## ScAuCu [Cmcm, orthorhombic]
HSE06 results
calculated band gap: 0.00 eV